Calculated properties

[r2SCAN+SOC] trigonal AgCo2Mg6 [P-3m1]: average DOS within approximately ±0.2 eV of the Fermi level = 0.388 states/eV per atom, max. atomic spin moment ms = 1.774 μB, highest atom-resolved orbital moment mL in absolute value = 0.080 μB
[LDA+U] MnGeO2 [Cmc21]: max. atomic spin moment ms = 4.580 μB
[WC] hexagonal TiSiC2 [P63mc]: mean atomic volume = 11.8 A^3/atom
[DFT (r2SCAN)] rhombohedral WNb2HfC3 [R3m], under 1.5 GPa: lattice parameter a = 3.142 Å, lattice parameter c = 30.45 Å, mass density = 11.18 g cm⁻³, average nearest-neighbor distance = 2.186 Å, shortest C–neighbor distance in the first coordination shell = 2.107 Å, longest center-to-vertex distance in the C coordination polyhedron = 2.292 Å
[HSEsol] orthorhombic S [C2221]: calculated minimum vertical band gap = 2.766 eV, orientationally averaged effective hole mass (harmonic average) = 1.063 m_e
[HSE12s] cubic Pt6Sc2B [Fm-3m]: average DOS within approximately ±0.2 eV of the Fermi level = 0.538 states/eV per atom
[DFT-PBEsol] hexagonal CuVO2 [P63/mmc], at the lattice parameters of ScCuO2: average nearest-neighbor distance = 1.920 Å, ⟨d⟩ from the V site to its 6 NNs = 2.082 Å
[PBEsol+DMFT] Nb2Mo5 [I4/mmm]: maximum long-time d-shell magnetic moment in the paramagnetic phase = 0.049 μB, largest equal-time local magnetic moment of any d shell = 1.754 μB, effective mass enhancement = 1.095